[r²SCAN] Pd2PbBi (Cm), (11-1) surface, ending in PdBi over Pd: vacuum work function = 4.3 eV
[r²SCAN] rock-salt ScSe (No. 225), (110)-oriented surface, ScSe-terminated, with ScSe beneath: vacuum work function = 3.1 eV
[r²SCAN] tetragonal W2Ga5 (No. 127), (201)-oriented surface, Ga-terminated, with WGa beneath: vacuum work function = 4.4 eV
[r²SCAN] orthorhombic Sc9Te2 (No. 36), (001)-oriented surface, Sc-terminated, with ScTe2, 2 Sc, Sc, Sc, 2 Sc and Sc beneath: vacuum work function = 3.3 eV
[r²SCAN] CrCoP (Pnma), (001) surface, ending in Cr over P, Co, Co and P: vacuum work function = 4.3 eV
[r²SCAN] modified-fluorite RuO2, (111)-oriented surface, terminated by 3 O, with O beneath: vacuum work function = 5.7 eV [experiment: RuO2 (P42/mnm): work function = 5.1 eV]
[r²SCAN] tetragonal SrRh2P2 (No. 139), (101)-oriented surface, P-terminated, with Rh beneath: vacuum work function = 4.4 eV
[r²SCAN] CeFe2Al10 (Cmcm), (111) surface, ending in 0.5 Al (out of 2 Al) over Al, Al, Al, Al, 2 Fe, Al, Al, Al, Al, 2 Al and 2 Al: vacuum work function = 4.3 eV
[r²SCAN] orthorhombic Gd3Sn7 (No. 65), (001)-oriented surface, GdSn4-terminated, with Gd2Sn3 beneath: vacuum work function = 4.1 eV
[r²SCAN] rhombohedral HfNbC2 (No. 166), (10-11)-oriented surface, C-terminated, with Nb beneath: vacuum work function = 5.4 eV
[r²SCAN] tetragonal YScAl2 (No. 123), (102)-oriented surface, Al-terminated, with YSc beneath: vacuum work function = 3.5 eV
[r²SCAN] hexagonal EuAg5 (No. 191), (10-11)-oriented surface, terminated by a half-occupied layer of Ag, with Ag and Ag beneath: vacuum work function = 4.0 eV
[r²SCAN] cubic V3Sn (No. 223), (111)-oriented surface, terminated by 3 V, with Sn beneath: vacuum work function = 3.9 eV
[r²SCAN] Y6Al2O (Fm-3m), (110) surface, ending in 4 Y over Y2Al2O: vacuum work function = 3.0 eV
[r²SCAN+rVV10] tetragonal Ca2Sb (No. 139), (103)-oriented surface, Ca-terminated, with Sb beneath: vacuum work function = 2.4 eV
[r²SCAN] orthorhombic Fe2B (No. 70), (010)-oriented surface, Fe-terminated, with Fe2B2 beneath: vacuum work function = 4.0 eV [experiment: Fe2B (I4/mcm): work function = 3.3 eV]
[r²SCAN] tetragonal Mg4Pt3Au (No. 123), (101)-oriented surface, terminated by a half-occupied layer of Pt, with Mg and Pt beneath: vacuum work function = 3.7 eV
[r²SCAN] orthorhombic NbPd2 (No. 71), (011)-oriented surface, Pd-terminated, with Nb beneath: vacuum work function = 4.8 eV
[r²SCAN] cubic Rh2CuGa (No. 225), (111)-oriented surface, terminated by a half-occupied layer of Ga, with Rh beneath: vacuum work function = 4.7 eV
[r²SCAN] La5Ru2Sn (I4/mcm), (001) surface, ending in Sn over 2 La: vacuum work function = 4.8 eV
[r²SCAN] hexagonal TiPdGe (No. 189), (10-10)-oriented surface, terminated by a half-occupied layer of Pd, with TiPdGe beneath: vacuum work function = 4.5 eV
[r²SCAN+rVV10] Y5Sb4S (I4/m), (110) surface, ending in YSb over YSb: vacuum work function = 3.8 eV
[r²SCAN] tetragonal Nb4Co4Si7 (No. 139), (101)-oriented surface, terminated by Si (out of NbSi3), with Si, 2 Nb, 2 Co (out of Co2Si) and 2 Si beneath: vacuum work function = 4.7 eV
[r²SCAN] trigonal Ba3Sc2TaO9 (No. 164), (10-10)-oriented surface, terminated by a half-occupied layer of O, with BaScO, 2 O and BaTaO beneath: vacuum work function = 5.3 eV
[r²SCAN] tetragonal TlCu6S4 (No. 139), (102)-oriented surface, TlCu2-terminated, with S beneath: vacuum work function = 4.5 eV
[r²SCAN] anti-CdI2-type Ag2F, (01-11)-oriented surface, Ag2F-terminated, with Ag2F beneath: vacuum work function = 4.6 eV
[r²SCAN] monoclinic Co2Ir (No. 8), (100)-oriented surface, Co-terminated, with Ir beneath: vacuum work function = 4.7 eV
[r²SCAN] NpP (Fm-3m), (110) surface, ending in NpP over NpP: vacuum work function = 3.0 eV
[r²SCAN] double perovskite La2CoIrO6, (010)-oriented surface, terminated by 2 O, with La beneath: vacuum work function = 4.4 eV
[r²SCAN] rhombohedral Ca2RhZn3 (No. 166), (10-11)-oriented surface, Zn-terminated, with Ca beneath: vacuum work function = 3.1 eV
[r²SCAN] tetragonal LaOs4B4 (No. 86), (110)-oriented surface, B-terminated, with Os beneath: vacuum work function = 5.2 eV
[r²SCAN] rhombohedral ScTiNi2Sn2 (No. 160), (10-11)-oriented surface, Ni-terminated, with Sn beneath: vacuum work function = 4.2 eV